With rev-vdW-DF2//r2SCAN+rVV10, we obtain for the reaction SbH* → Sb* + H* (decomposition of an adsorbed fragment; the group's H moves to a surface Ge atom that is three or more bonds from its site) bridging neighbouring atoms of two dimers in one row (Ge and Ge) on otherwise bare Ge(001)-(2×1) (slab model with a 2.56 nm² lateral cell) (remark: r2SCAN+rVV10 missed its lab check on barriers) an activation energy of 1.03 eV and an activation energy for the back reaction of 1.35 eV.
With HSE06-D3(BJ)//r2SCAN+rVV10, we obtain for the ligand transfer Cl* + Hhfac → hfac* + HCl, which hands hfac to a top Hf atom (originally bonded to 4 O and 3 Cl) on Cl-covered monoclinic HfO2(-111), 9.2 Cl atoms/nm² (periodic surface cell, 1.31 nm² in area) (remark: not checked against measurements; a far lower form of the product probably exists; includes the strain of a crowded layer) a ΔE_rxn (separated reactants → separated products) of 0.44 eV, a reaction energy from the separated reactants to the adsorbed products, before desorption of 0.21 eV and a desorption energy of the product molecule of 0.23 eV.
With rev-vdW-DF2, we obtain for the band of the O-H stretch of hydrogen-bonded OH bonded to Si (2 modes per cell) at the reacting site before the step O-H* + SiMe3(NMe2) → O-SiMe3* + HNMe2 on (0001)-oriented β-Si3N4 with 6.0 OH and 6.0 NH surface species per nm² (computational cell 1.5 nm² in area) (remark: not checked against measurements) an infrared band strength per cell for out-of-plane polarisation of 12 km/mol.
With RPBE//rev-vdW-DF2, we obtain for the elementary step Cu(CH3C(CH2)CH3)* → Cu* + CH3C(CH2)CH3* on θ-CuAl2(101) with Al/Cu termination (remark: this method puts whole depositions too far uphill) a reaction energy relative to isolated adsorbed species, without coadsorbate interactions of 0.09 eV.
Calculations on an O atom (bonded to 2 In and 1 Ga at 1.87 to 2.51 Å) in amorphous In-Ga-Zn oxide (In:Ga:Zn = 10:1:1) (defect-free, quenched sample 6) with r²SCAN (remark: such values missed their lab check; a learned potential made the glass) yield a ¹⁷O NMR quadrupolar coupling parameter C_Q of 4.17 MHz and an electric field gradient asymmetry parameter of 0.78.
Calculations on the reaction SiH3N(CH3)2* → N(CH3)2* + SiH3* on Si-terminated CoSi2(111) precovered with 3.4 (EtCp) per nm² (slab area 1.49 × 10⁻¹⁴ cm² per cell) with harmonic transition-state theory on RPBE//rev-vdW-DF2 (remark: the layer has a lower arrangement that the search missed; may be too fast, as any rise to the separated fragments isn't counted; the reactant is unbound in this method, so this means little) yield a decadic logarithm of the forward rate coefficient in s⁻¹ at 200 °C of -19.3, a decadic logarithm of the forward rate coefficient in s⁻¹ at 300 °C of -14.3 and a decadic logarithm of the forward rate coefficient in s⁻¹ at 400 °C of -10.7.
Calculations on the elementary step (CH3)3CNH2* → CH3C(CH2)(CH3)NH2* + H* on CH3-covered Ru(0001) with 5.9 preadsorbed CH3 per nm² (slab area 1.02 × 10⁻¹⁴ cm² per cell) with rev-vdW-DF2 yield a r(C···H) of the scissile bond in the transition structure of 1.54 angstrom, an imaginary frequency of the transition state (magnitude, rigid slab) of 993 cm⁻¹, a net Bader charge of the adsorbate at the transition state of -0.05 e and a ZPE(TS) − ZPE(reactant state) of -0.17 eV.
With HSE06, we obtain for substitutional Zn on the Sn site in rutile tin dioxide (space group P42/mnm) (charge +1, spin 3/2, about Cs symmetry, nucleus: Zn with 3 O at 1.94 to 1.95 Å, part of the defect, 2.36 Å from the atom with the most spin) (remark: a lower, rearranged state exists; the isotropic part lacks core polarization) an isotropic hyperfine coupling constant of ⁶⁷Zn of -5.21 MHz and a ⁶⁷Zn anisotropic hyperfine constant b (A∥ = a + 2b) of 0.26 MHz.
With ωB97M-V/C-PCM//B3LYP-D4 with no outer waters, we obtain for the formation of [WO(H2PO4)(OH)2(H2O)2] and H2O from [WO(OH)3(H2O)2] and H3PO4 in aqueous solution (ligand, in any protonation state: phosphate) (remark: not checked against measurements, and ωB97M-V/SMD's mean absolute error on binding constants is 9.3 log units) a log K at 25 °C of 7.2.
Calculations on the surface reaction SiH3N(CH3)2* → SiH2N(CH3)2* + H* on silicon-terminated NiSi2(111) precovered with 7.8 CO/nm² (slab area 1.15 × 10⁻¹⁴ cm² per cell) with r2SCAN+rVV10//rev-vdW-DF2 (remark: the same calculation in rev-vdW-DF2 missed its lab check on clean surfaces' barriers; the layer has a lower arrangement that the search missed; the layer is metastable; any barrier to entering the layer is left out) yield an ETS − E(gas-phase reactant) of 0.16 eV.
Calculations on interstitial Al in α-Al2O3 (space group R-3c) (charge +1, C3 symmetry) with r²SCAN yield an average Al–O bond length over 3 bonds to the defect Al of 1.945 angstrom and a net spin magnetic moment of 0 μB.
With r2SCAN with half a core hole, we obtain for an O atom (neighbours In at 2.11 Å (which has 6 O), Zn at 2.14 Å (5 O), In at 2.15 Å (5 O), In at 2.20 Å (6 O)) in amorphous In-Zn mixed oxide with a molar In-to-Zn ratio of 5:1 (pristine, quenched model 4, 1 eV broadening, energies calibrated against the measured ZnO peak) (remark: not checked against measurements; a learned potential made the glass) an O K-edge absorption cross section at the 1st of 3 peaks of 1.12 Mb, an absolute height of the 2nd of 3 peaks in the oxygen K-edge absorption spectrum of 0.90 Mb and an O K-edge XANES peak cross-section (peak 3 of 3) of 0.92 Mb.
Calculations on As on Si's site next to a vacancy of Si in 4H-SiC (space group P63mc) (on the hexagonal site of Si and the quasi-cubic site of Si, net spin 2 μB at charge +1 and 3 μB at charge 0, in a metastable form at charge +1) with HSE06 (remark: the same atoms are lower as another defect; may be a broken-symmetry spin state; the spin is unsure; such energies were too low in their lab check) yield a vertical photoluminescence energy for electron capture at charge +1 of 2.13 eV, a vertical defect-to-conduction-band transition energy, initial charge 0 of 2.66 eV, an Eem^vert (h⁺ capture, initial q = 0) of 0.48 eV and a vertical photoionization energy for hole emission from charge state +1 of 1.01 eV.
With r2SCAN+rVV10, we obtain for a free-standing (001) film of 6 cation layers cut from monoclinic (P21/c) ZrO2 (2×1 cell, bare, doped with 2 N for O and 1 O vacancy per 54 Å² cell, dopants in the outermost cation layer) (remark: this method missed its lab check; the doped film is only metastable with the dopants in the middle) a seg. energy w.r.t. film centre (negative = favourable) of -0.575 eV per N.
Calculations on SiF4 + Si2Cl6 → SiCl3SiF3 + SiCl3F (silylation, gas phase) with transition-state theory with Eckart tunneling on r2SCAN-D4//ωB97X-D3(BJ) (remark: not checked against measurements) yield a log10 k_HPL at 100 °C (k in cm³/molecule/s) of -55.6, a log10 k_HPL at 200 °C (k in cm³/molecule/s) of -46.9, a log10 k_HPL at 300 °C (k in cm³/molecule/s) of -41.2 and a log10 k_HPL at 400 °C (k in cm³/molecule/s) of -37.1.
Calculations on interstitial P in MoN (space group Pnma) (another low site, P takes a site of N and pushes that atom out, P next to 6 Mo and 7 N, host N displaced off the lattice sites, 0.07 Å from the nearest ideal N site) with RPBE on rescaled r2SCAN geometries (remark: not checked against measurements; the small cell strains the interstitial, raising its energy) yield a ZPE-uncorrected site energy measured from the r2SCAN-preferred phosphorus site (coordination of 6 Mo and 7 N, host nitrogen displaced off the lattice sites) of 0.22 eV.
With PBEsol on HSE06 geometries, we obtain for a Ca–N defect pair (Ca_{Y}–N_{O}) in cubic yttrium oxide (space group Ia-3) (charge -1, spin 1/2, on the Y site with 6 O at a mean 2.28 Å, about C1 symmetry, nucleus: O with 3 Y at 2.21 to 2.27 Å and 1 Ca at 2.38 Å, 3.05 Å from the atom with the most spin) an isotropic hyperfine parameter a for ¹⁷O of -3.14 MHz, an anisotropic part b of the ¹⁷O hyperfine interaction (A∥ = a_iso + 2b) of -4.00 MHz, an e²qQ/h for ¹⁷O of -1.24 MHz and an atomic spin population (Voronoi partitioning) of 0.025 electrons.
With r²SCAN, we obtain for BAs (F-43m) with Ge on 3.12% of the As sites (1.1×10²¹ cm⁻³) (periodic array of neutral dopants, at the undoped r2SCAN lattice, no spin-orbit coupling) (remark: the same calculation in HSE06 missed its lab check) a calculated change in the gap between the host-like VBM and CBM on doping of -0.067 eV.
Calculations on the reaction MoO(acac)2(OH)* → MoO2(acac)2* + H* on Mo(111) (acac: acetylacetonate) with r2SCAN+rVV10//rev-vdW-DF2 (remark: this method puts whole depositions too far uphill; close to its periodic image, so may depend on the cell's size) yield a reaction energy relative to isolated adsorbed species, without coadsorbate interactions of 0.43 eV.
With r²SCAN, we obtain for InSb (space group F-43m) doped with 2.3×10²⁰ cm⁻³ Mg occupying 1.56% of the In sublattice (periodically repeated neutral impurities, r2SCAN+rVV10 lattice of the pure host) (remark: the same calculation in HSE06 missed its lab check) a spin-orbit-induced change in the Drude effective mass of the dopant-free host with the same number of holes in rigid bands of 20 %.
Calculations on H transfer to the surface, BHOC(CH3)(CHC(CH3)(O))* → BOC(CH3)(CHC(CH3)(O))* + H*, on Ir(100) with harmonic transition-state theory on rev-vdW-DF2 (remark: this method missed its lab check on barriers; the saddle is mainly another motion than the bond's breaking) yield a decadic logarithm of the forward rate coefficient in s⁻¹ at 200 °C of 12.3, a decadic logarithm of the forward rate coefficient in s⁻¹ at 300 °C of 12.4, a decadic logarithm of the forward rate coefficient in s⁻¹ at 400 °C of 12.5 and a log10 of the reverse rate constant in s⁻¹ at 300 °C, per site at unit coverages of 2.8.
Calculations on a-In-Ga-Zn-O (In:Ga:Zn = 2:3:1) containing an H_i defect (sample #2, 174 atoms) with DD-PBE0 + transition-state theory with r2SCAN prefactors (remark: a learned potential made the glass; the activation energy is too high, to judge by measurements) yield a log10 of the diffusion prefactor in cm²/s (charge +1, 100 to 400 °C) of -1.7.
Calculations on the 2nd intermediate in Si-O cleavage with OH⁻(aq) as the etching species and the SiF3-OSi(OH)3 cluster standing in for SiO2 (1 further explicit water, etchant at 1 mol/L, associative path; at this point: adduct) with ωB97M-V/SMD//B3LYP-D4 yield a Wiberg bond index (WBI) for the Si-O bond to the departing group of 0.60, an IAO charge on the central Si atom of 1.95 e and an intrinsic atomic orbital (IAO) charge of the departing oxygen of -1.04 e.
With HSE06-D3//r2SCAN+rVV10, we obtain for OH on clean GaP(110) (0.80 intact molecules per nm²) (remark: the same calculation in r2SCAN+rVV10 missed its lab check) an adsorption energy E_ads (negative = exothermic) of -2.38 eV.